DFT results

According to transition-state theory on HSE06-D3(BJ)//r2SCAN+rVV10, trimethoxy(propyl)silane adsorbed on NH2/NH-terminated amorphous Si3N4 (4.3 NH2/nm², 4.3 NH/nm²) (surface cell area 1.16 nm²) (remark: not checked against measurements; one patch of a glass that a learned potential made; the slab has a lower form) has an activation energy for molecular desorption from the Arrhenius equation at 250 °C of 0.86 eV, a log10 of the rate constant for non-dissociative desorption in s⁻¹ at 150 °C of 9.3, a log10 of the rate constant for non-dissociative desorption in s⁻¹ at 250 °C of 11.3 and a log10 of the rate constant for non-dissociative desorption in s⁻¹ at 350 °C of 12.6.
According to transition-state theory on r2SCAN+rVV10, tetrakis(dimethylamido)hafnium adsorbed on a full inhibitor layer of 1,2,4-triazole (bound by triazole → C2H2N3* + ½ H2; 5.4 per nm²) on bare copper(111) (surface cell area 1.48 nm²) (remark: not checked against measurements; with estimated vibrations) has an activation energy for molecular desorption from the Arrhenius equation at 250 °C of 1.84 eV, a log10 of the pre-exponential factor for molecular desorption in s⁻¹ at 250 °C of 22.3, a log10 of the rate constant for non-dissociative desorption in s⁻¹ at 150 °C of 0.4, a log10 of the rate constant for non-dissociative desorption in s⁻¹ at 250 °C of 4.6 and a log10 of the rate constant for non-dissociative desorption in s⁻¹ at 350 °C of 7.4.
According to transition-state theory on ωB97M-V//r2SCAN+rVV10, diethylzinc adsorbed on a full inhibitor layer of (dimethylamino)trimethylsilane (bound by SiMe3(NMe2) + H* → SiC3H9* + C2H7N; 2.8 per nm²), less one molecule per cell, on amorphous SiO2 film surface with an areal OH density of 4.1/nm² (surface cell area 1.45 nm²) (remark: not checked against measurements; one patch of a glass that a learned potential made; the slab has a lower form; with estimated vibrations) has an activation energy for molecular desorption from the Arrhenius equation at 250 °C of 0.72 eV, a log10 of the rate constant for non-dissociative desorption in s⁻¹ at 150 °C of 8.4, a log10 of the rate constant for non-dissociative desorption in s⁻¹ at 250 °C of 10.0 and a log10 of the rate constant for non-dissociative desorption in s⁻¹ at 350 °C of 11.1.
According to transition-state theory on optB88-vdW//r2SCAN+rVV10, Mo(CO)6 adsorbed on a full inhibitor layer of pivalic acid (bound by tBuCOOH → C5H9O* + O* + ½ H2; 2.6 per nm²), less one molecule per cell, on bare molybdenum(110) (surface cell area 1.54 nm²) (remark: not checked against measurements; with estimated vibrations) has an activation energy for molecular desorption from the Arrhenius equation at 250 °C of 1.04 eV, a log10 of the rate constant for non-dissociative desorption in s⁻¹ at 150 °C of 8.1, a log10 of the rate constant for non-dissociative desorption in s⁻¹ at 250 °C of 10.5 and a log10 of the rate constant for non-dissociative desorption in s⁻¹ at 350 °C of 12.1.
At the transition-state theory on rev-vdW-DF2//r2SCAN+rVV10 level, dichlorobis(cyclopentadienyl)hafnium adsorbed on a full inhibitor layer of butanethiol (bound by BuSH + OH* → C4H9S* + H2O; 3.3 per nm²) on amorphous HfO2 film surface with an areal OH density of 6.7/nm² (surface cell area 1.19 nm²) (remark: not checked against measurements; one patch of a glass that a learned potential made; with estimated vibrations) shows an activation energy for molecular desorption from the Arrhenius equation at 250 °C of 0.63 eV, a log10 of the rate constant for non-dissociative desorption in s⁻¹ at 150 °C of 10.2, a log10 of the rate constant for non-dissociative desorption in s⁻¹ at 250 °C of 11.6 and a log10 of the rate constant for non-dissociative desorption in s⁻¹ at 350 °C of 12.6.
At the transition-state theory on r2SCAN+rVV10 level, TiCl4 adsorbed on a full inhibitor layer of acetylacetone (enol) (bound by Hacac → C5H7O2* + ½ H2; 3.4 per nm²) on bare TiN(100) (1.78 nm² cell) (remark: not checked against measurements; the adsorbed precursor is ionized, so this holds only at about one per cell; with estimated vibrations) shows an activation energy for molecular desorption from the Arrhenius equation at 250 °C of 0.90 eV, a log10 of the pre-exponential factor for molecular desorption in s⁻¹ at 250 °C of 16.2, a log10 of the rate constant for non-dissociative desorption in s⁻¹ at 150 °C of 5.4, a log10 of the rate constant for non-dissociative desorption in s⁻¹ at 250 °C of 7.5 and a log10 of the rate constant for non-dissociative desorption in s⁻¹ at 350 °C of 8.9.
According to transition-state theory on r2SCAN+rVV10, butanethiol adsorbed on hydroxylated rutile SnO2(110), with 4.7 terminal OH and 4.7 bridging OH per nm² (surface cell area 1.29 nm²) (remark: not checked against measurements; sensitive to the slab's thickness) has an activation energy for molecular desorption from the Arrhenius equation at 250 °C of 0.56 eV, a log10 of the pre-exponential factor for molecular desorption in s⁻¹ at 250 °C of 17.1, a log10 of the rate constant for non-dissociative desorption in s⁻¹ at 150 °C of 10.4, a log10 of the rate constant for non-dissociative desorption in s⁻¹ at 250 °C of 11.7 and a log10 of the rate constant for non-dissociative desorption in s⁻¹ at 350 °C of 12.6.
At the transition-state theory on optB88-vdW//r2SCAN+rVV10 level, tetrakis(dimethylamido)hafnium adsorbed on a full inhibitor layer of bis(dimethylamino)dimethylsilane (bound by SiMe2(NMe2)2 → SiC4H12N* + C2H6N*; 1.3 per nm²), less one molecule per cell, on clean C54-TiSi2(001) surface (surface cell area 1.57 nm²) (remark: not checked against measurements; the slab has a lower form; with estimated vibrations) shows an activation energy for molecular desorption from the Arrhenius equation at 250 °C of 3.08 eV, a log10 of the rate constant for non-dissociative desorption in s⁻¹ at 150 °C of -12.7, a log10 of the rate constant for non-dissociative desorption in s⁻¹ at 250 °C of -5.6 and a log10 of the rate constant for non-dissociative desorption in s⁻¹ at 350 °C of -0.9.
At the transition-state theory on r2SCAN+rVV10 level, MoF6 adsorbed on wurtzite CoO(0001) with 5.7 bridging OH per nm² (a model of native cobalt oxide) (surface cell area 1.40 nm²) (remark: not checked against measurements; includes a rearrangement of the surface) shows an activation energy for molecular desorption from the Arrhenius equation at 250 °C of 3.02 eV, a log10 of the pre-exponential factor for molecular desorption in s⁻¹ at 250 °C of 17.2, a log10 of the rate constant for non-dissociative desorption in s⁻¹ at 150 °C of -18.8, a log10 of the rate constant for non-dissociative desorption in s⁻¹ at 250 °C of -11.9, a log10 of the rate constant for non-dissociative desorption in s⁻¹ at 350 °C of -7.2 and a log10 of the rate constant for non-dissociative desorption in s⁻¹ at 450 °C of -3.9.
According to transition-state theory on HSE06-D3(BJ)//r2SCAN+rVV10, bis(ethylcyclopentadienyl)ruthenium adsorbed on a full inhibitor layer of 3-hexyne (bound by hexyne + H* → C6H11*; 2.7 per nm²), less one molecule per cell, on amorphous TiO2 film surface with an areal OH density of 4.1/nm² (surface cell area 1.46 nm²) (remark: not checked against measurements; one patch of a glass that a learned potential made; with estimated vibrations) has an activation energy for molecular desorption from the Arrhenius equation at 250 °C of 1.06 eV, a log10 of the rate constant for non-dissociative desorption in s⁻¹ at 150 °C of 5.6, a log10 of the rate constant for non-dissociative desorption in s⁻¹ at 250 °C of 8.0 and a log10 of the rate constant for non-dissociative desorption in s⁻¹ at 350 °C of 9.6.
At the transition-state theory on optB88-vdW//r2SCAN+rVV10 level, tetrakis(ethylmethylamido)hafnium adsorbed on a full inhibitor layer of pyridine (bound by pyridine → pyridine*; 2.5 per nm²), less one molecule per cell, on bare ruthenium(0001) (surface cell area 1.57 nm²) (remark: not checked against measurements; with estimated vibrations) shows an activation energy for molecular desorption from the Arrhenius equation at 250 °C of 1.32 eV, a log10 of the rate constant for non-dissociative desorption in s⁻¹ at 150 °C of 4.7, a log10 of the rate constant for non-dissociative desorption in s⁻¹ at 250 °C of 7.8 and a log10 of the rate constant for non-dissociative desorption in s⁻¹ at 350 °C of 9.8.
At the transition-state theory on HSE06-D3(BJ)//r2SCAN+rVV10 level, MoO2Cl2 adsorbed on a full inhibitor layer of benzotriazole (bound by benzotriazole + OH* → C6H4N3* + H2O; 3.6 per nm²), less one molecule per cell, on amorphous Al2O3 film surface with an areal OH density of 7.2/nm² (surface cell area 1.11 nm²) (remark: not checked against measurements; one patch of a glass that a learned potential made; the slab has a lower form; with estimated vibrations) shows an activation energy for molecular desorption from the Arrhenius equation at 400 °C of 1.33 eV, a log10 of the rate constant for non-dissociative desorption in s⁻¹ at 250 °C of 5.5, a log10 of the rate constant for non-dissociative desorption in s⁻¹ at 400 °C of 8.4 and a log10 of the rate constant for non-dissociative desorption in s⁻¹ at 550 °C of 10.2.
At the transition-state theory on r2SCAN+rVV10 level, HfCl4 adsorbed on a full inhibitor layer of aniline (bound by aniline + OH* → C6H6N* + H2O; 2.3 per nm²) on hydroxylated m-ZrO2(-111) surface (4.5 bridging OH/nm²) (surface cell area 1.33 nm²) (remark: not checked against measurements; with estimated vibrations) shows an activation energy for molecular desorption from the Arrhenius equation at 250 °C of 1.47 eV, a log10 of the pre-exponential factor for molecular desorption in s⁻¹ at 250 °C of 17.3, a log10 of the rate constant for non-dissociative desorption in s⁻¹ at 150 °C of -0.3, a log10 of the rate constant for non-dissociative desorption in s⁻¹ at 250 °C of 3.1 and a log10 of the rate constant for non-dissociative desorption in s⁻¹ at 350 °C of 5.4.
At the transition-state theory on r2SCAN+rVV10 level, MoCl5 adsorbed on a full inhibitor layer of 1,3-diisopropylimidazol-2-ylidene (bound by IiPr → C9H15N2* + ½ H2; 1.3 per nm²) on bare W(110) (1.48 nm² cell) (remark: not checked against measurements; the inhibitors move aside, over an unknown barrier; with estimated vibrations) shows an activation energy for molecular desorption from the Arrhenius equation at 400 °C of 6.04 eV, a log10 of the pre-exponential factor for molecular desorption in s⁻¹ at 400 °C of 18.7, a log10 of the rate constant for non-dissociative desorption in s⁻¹ at 250 °C of -39.5, a log10 of the rate constant for non-dissociative desorption in s⁻¹ at 400 °C of -26.6 and a log10 of the rate constant for non-dissociative desorption in s⁻¹ at 550 °C of -18.3.
According to transition-state theory on HSE06-D3(BJ)//r2SCAN+rVV10, bis(ethylcyclopentadienyl)ruthenium adsorbed on a full inhibitor layer of (dimethylamino)trimethylsilane (bound by SiMe3(NMe2) + H* → SiC3H9* + C2H7N; 3.9 per nm²), less one molecule per cell, on amorphous Ta2O5 film surface with an areal OH density of 4.7/nm² (surface cell area 1.27 nm²) (remark: not checked against measurements; crowded by its periodic images; one patch of a glass that a learned potential made; the slab has a lower form; with estimated vibrations) has an activation energy for molecular desorption from the Arrhenius equation at 250 °C of 0.68 eV, a log10 of the rate constant for non-dissociative desorption in s⁻¹ at 150 °C of 10.1, a log10 of the rate constant for non-dissociative desorption in s⁻¹ at 250 °C of 11.7 and a log10 of the rate constant for non-dissociative desorption in s⁻¹ at 350 °C of 12.7.